crystal  symmetry  case  method  remark  result
zinc-blende indium arsenide  F-43m  lithium on the indium site ($\mathrm{Li_{In}}$), -2 charge state, excluding phonon scattering by free carriers  PBEsol (partly with r2SCAN force constants) + T-matrix and Boltzmann transport  the same calculation in r2SCAN missed its lab check on dopants that give free carriers; the defect's scattering is probably a little low; the change in the bonds probably reaches beyond the atoms calculated; the host's gap nearly or wholly closes in this functional  defect concentration n$_{d}$ that lowers κ$_{L}$ by 10% at room temperature 6.2e+18 cm⁻³; defect concentration n$_{d}$ that lowers κ$_{L}$ by 50% at room temperature 9.7e+19 cm⁻³
corundum (alumina)  -  hafnium on the aluminum site ($\mathrm{Hf_{Al}}$), charge 0, spin 1/2, about C3 symmetry, nucleus: Al with 6 O at 1.85 to 1.99 Å, 5.02 Å from the atom with the most spin, mean of 3 alike  DD-PBE0 on HSE06 geometries  the isotropic part lacks core polarization  a$_{iso}$(²⁷Al) 3.20 MHz; ²⁷Al anisotropic hyperfine constant b (A∥ = a + 2b) 0.32 MHz
(101) face of alpha-cristobalite SiO$_{2}$ carrying 4.9 hydroxyls per square nanometre as single silanols  -  Zr atom (in Cl3H2HfO3Zr; bonded to 3 O, and to 2 O of the surface) of the adsorbed product of the step Zr-O-H* + HfCl4 → Zr-O-HfCl3* + HCl (earlier: ZrCl4 binds at O-H and loses Cl as HCl, then H2O replaces the grafted group's Cl with OH, releasing HCl (three times)), adsorbed at an areal density of 0.61/nm²  r2SCAN+rVV10  the product may have lower forms  Zr-O bond length (min) 1.97 Å; longest Zr–O bond 2.11 Å; shortest Zr(adsorbate)–O(surface) bond length 1.94 Å; longest Zr–O bond length to the surface 2.30 Å; height relative to the topmost heavy atom of the surface before adsorption 1.1 Å
gas-phase dissociation ZrH(NHMe)3 → Zr(NHMe)3 + H  -  -  B2GP-PLYP-D3(BJ)//ωB97X-D3(BJ)  not checked against measurements  dissociation energy at 0 K 3.13 eV
zirconium disilicide(130) surface  Cmcm  outer planes as cut: Zr/Si/Si/Zr at depths of 0.0/0.1/1.0/1.1 Å, axes: 3.7 × 14.8 × 3.7 Å  rev-vdW-DF2  not checked against measurements  surface formation energy (at mid-range chemical potentials) 2.03 J/m²; surface formation energy (Si-poor limit) 2.00 J/m²; surface formation energy (Si-rich limit) 2.05 J/m²
intermediate in the aqueous cleavage of the B-F bond of [B(OH)2F-F]⁻ by water  -  3 further explicit waters, in pure water, dissociative path; at this point: with the bond broken and nothing in its place  ωB97M-V/SMD//B3LYP-D4  -  IAO charge on the central B atom 1.05 e; partial charge on the leaving fluorine from intrinsic atomic orbital analysis -0.65 e
polar orthorhombic (Pca21) Hf0.5Zr0.5O2 with Co on 3.12% of the cation sites and compensating vacancies on 1.56% of the O sites  -  stress-free, one quasi-random Zr16Hf15CoO63 cell  DFT (PBEsol)  not checked against measurements  average high-frequency dielectric constant ε$_{∞}$ 5.35
Cl on O's site in amorphous In-Ga-Zn oxide (In:Ga:Zn = 3:2:1)  -  at an O site originally bonded to Zn at 2.01 Å, In at 2.04 Å, In at 2.10 Å, Fermi level at the conduction band minimum, against ½Cl2 and ½O2  hybrid DFT (HSE06)  a learned potential made the glass; not checked against measurements; one site in one model; the ion has left its site, so it's more like an interstitial near a neutral vacancy  E^f (q = -1) 2.33 eV
[SiO$_{2}$F(OH)]²⁻(aq)  -  tetrahedral configuration, multiplicity 1  ωB97M-V/SMD//B3LYP-D4 with no outer waters  -  intrinsic atomic orbital (IAO) charge of the Si atom 1.81 e; partial charge of the coordinated fluorine atom in the intrinsic atomic orbital basis -0.65 e; IAO charge q(O$_{oxo}$), mean per ligand -1.29 e; IAO charge on the hydroxide ligand -0.57 e; intrinsic atomic orbital (IAO) charge of the most positive hydrogen 0.396 e
β-phase ZrF$_{4}$(100) with a single added ZrF$_{4}$ unit  -  reaction Zr(acac)* + F* + Hacac(g) → Zr(acac)2* + HF(g) at the added Zr atom (originally bonded to 6 F), 1.54 nm² surface cell  rev-vdW-DF2//r2SCAN+rVV10  not checked against measurements  reaction energy of the ligand's uptake -0.47 eV
titanium trialuminide  I4/mmm  copper on the aluminum site ($\mathrm{Cu_{Al}}$), lowest-energy inequivalent site, rich limits bounded by the elemental phases or spontaneous vacancy formation, competing compounds not considered  DFT (r2SCAN)  not checked against measurements  solution energy of Cu under Ti-rich conditions, relative to bulk Cu 0.22 eV; solution energy of Cu under Al-rich conditions, relative to bulk Cu 0.80 eV
one F atom replacing one O atom in amorphous In-Ga-Zn oxide (In:Ga:Zn atomic ratio 3:1:2)  -  at an O site with original In–O bond lengths of 2.09, 2.10 and 2.15 Å, E$_{F}$ at the CBM, referenced to ½F$_{2}$ and ½O$_{2}$  hybrid DFT (HSE06)  a learned potential made the glass; not checked against measurements; one site in one model; in a larger cell the conduction band may take its electrons; includes a lasting rearrangement of the glass  E^f (q = -1) 0.25 eV